Calculated properties

crystal & space group & system & functional & remark & result \\
\hline
monoclinic RhSbAs & P21/c & bands: r2scan, direction: fastest, kelvin: 300, field: 100, length: 50 & Monte Carlo on r2SCAN's valleys & - & electron peak velocity v_peak 0.70 10⁷ cm/s; field required for 90% of maximum electron velocity 21 kV/cm; (v_peak − vd(2E_peak))/v_peak for electrons 12 %; electron drift velocity under an applied field of 100 kV/cm 0.58 10⁷ cm/s; mean electron energy ⟨E⟩ (F = 100 kV/cm) 0.228 eV; electron ⟨v⟩ over the first 50 nm travelled at F = 100 kV/cm 0.83 10⁷ cm/s \\
orthorhombic lithium thiogallate & Pna21 & - & r²SCAN & - & lattice thermal conductivity along the most conductive direction at room temperature (BTE, r2SCAN) 13.44 W/(m·K); increase in κL from natural abundance to isotopically pure at room temperature in r2SCAN 2.31 % \\
orthorhombic CdPt3O6 & Cmmm & - & HSE & - & calculated band gap 1.21 eV \\
(120) orthorhombic Ta2Pd3Se8 surface & Pbam & - & r2SCAN+rVV10 & - & surface energy σ 0.39 J/m² \\
triclinic Y4Ga4O11 & P1 & - & r2SCAN+rVV10 & - & total magnetic moment per atom 0.00 μB/atom \\
(0001) trigonal Sc2Pd3Ga surface & P-3m1 & - & r²SCAN & - & surface energy σ 1.27 J/m² \\
W2Si & I4/mcm & - & r2SCAN, harmonic & - & lowest Γ-point optical phonon frequency (r2SCAN, negative if imaginary) 113 cm-1; highest q = 0 phonon frequency from the analytic part of the r2SCAN dynamical matrix 498 cm-1; lowest wavenumber of the cell-doubling phonons calculated with r2SCAN (negative if imaginary) 92 cm-1; softest unstable phonon frequency calculated with the r2SCAN functional (negative, or 0 if there is none) 0 cm-1; r²SCAN maximum phonon frequency ω_max 516 cm-1; ⟨ωph⟩ (r2SCAN) 231 cm-1 \\
rhombohedral ordered SrSe0.75S0.25 & R-3m & - & r2SCAN+rVV10 & - & ΔHf -2.41 eV/atom \\
MgBe2Te3 & Cc & - & r2SCAN+rVV10 & - & average volume per atom 25.8 A^3/atom \\
orthorhombic CuAuS & Pbcm & temperature: 100 & r²SCAN & - & lattice thermal conductivity along [001] at 100 K obtained by solving the BTE with r2SCAN force constants 4.31 W/(m·K) \\
monoclinic Cu2Ga2TeSe3 & C2 & - & r2SCAN+rVV10 & - & ΔHf -0.49 eV/atom \\
tetragonal Mo5B3 & I4/mcm & - & linear response in r2SCAN & - & electron-phonon coupling constant λ 0.67 \\
(11-20) trigonal indium tellurate surface & P321 & - & r²SCAN & - & surface energy σ 1.34 J/m² \\
tetragonal Sr2CaBN3 & P4/mmm & - & HSE & - & calculated smallest direct gap 1.75 eV; calculated energy gap including spin-orbit interaction 1.74 eV; theoretical density 3.84 g/cm^3; energy above the convex hull of competing phases 16 meV/atom \\
LiGd2RuO6 & P21/c & - & r²SCAN & - & phonon mean free path at 50% cumulative lattice thermal conductivity at room temperature (BTE, r2SCAN) 42.0 nm; four-phonon contribution to the total scattering rate of heat-carrying phonons at room temperature (BTE, r2SCAN) 6.6 % \\
rhombohedral magnesium hexafluorosilicate & R-3 & - & r2SCAN, Reuss's bound at 300 K & - & Reuss bulk modulus KR at room temperature (r2SCAN) 24.8 GPa \\
tetragonal LaBiSe & P4/nmm & - & r²SCAN & - & incompressibility 61 GPa \\
tetragonal ordered Mg0.6Hg0.4Se & I-4m2 & - & r2SCAN+rVV10 & - & minimum optical phonon frequency at q = 0 13 cm-1; highest optical phonon frequency for q → 0 including the nonanalytic term 329 cm-1 \\
Ti3TlN & Pm-3m & (310) surface & r²SCAN & - & surface energy σ 1.85 J/m² \\
La3In4Ge & I4/mcm & (100) surface & r2SCAN+rVV10 & - & WF 3.58 eV \\
(001) monoclinic BaCuTe2 surface & P21/c & - & r²SCAN & perhaps lowered by a distortion & surface energy σ 0.25 J/m² \\
tetragonal LaLuPt & P4/nmm & - & r2SCAN+D4 & - & theoretical density 10.65 g/cm^3; energy above the convex hull of competing phases 14 meV/atom; density of states at the Fermi energy 1.04 per eV per atom \\
tetragonal Fe2Zn3 & I4/mmm & - & r2SCAN+rVV10 & - & total magnetic moment per atom 1.05 μB/atom \\
monoclinic InSb3Te6 & P21/m & - & phonons at Γ and the response to a field (r2SCAN+rVV10) & - & effective polar optical phonon energy 12 meV \\
orthorhombic Sc3S4 & Cmmm & - & r²SCAN & - & incompressibility 78 GPa \\
cubic ZnNiFe4O8 & F-43m & - & HSE06, on the structure from r2SCAN+U & - & ε_inf 4.87 \\
tetragonal Ag2Pd14Te9 & I4/m & - & r²SCAN & - & width of the hyperbolic energy window 0.00 eV; smallest eigenvalue of the plasma frequency tensor 1.95 eV; plasma frequency anisotropy ωp,mid/ωp,max along the principal axes 1 \\
orthorhombic KHg(OCN)3 & Pnma & - & HSE & - & total magnetic moment per atom 0.00 μB/atom \\
MgZrI6 & P-31c & - & G0W0 from r2SCAN & - & onset energy of fast electron-initiated impact ionization (G0W0) 5.86 eV; calculated G₀W₀ bandgap Eg entering the impact ionisation rates 3.28 eV; hole energy at the onset of rapid impact ionization from G₀W₀ 11.7 eV; G0W0 electron lifetime at 15 eV above the CBM 0.83 fs \\
monoclinic bismuth selenide & C2/m & - & HSE06 with spin-orbit coupling & - & signed inversion gap at the HSE06 level (positive if normal, negative if inverted) 0.68 eV; HSE06+SOC band gap 0.57 eV; topological energy gap from the HSE06 hybrid functional 0.00 eV \\
cubic NaBiTe2 & Fd-3m & - & r2SCAN+rVV10 & - & lowest optical phonon frequency 33 cm-1; highest optical phonon frequency for q → 0 including the nonanalytic term 164 cm-1 \\
(10-2) triclinic Mn4Al11 surface & - & - & r²SCAN & - & surface energy σ 1.54 J/m² \\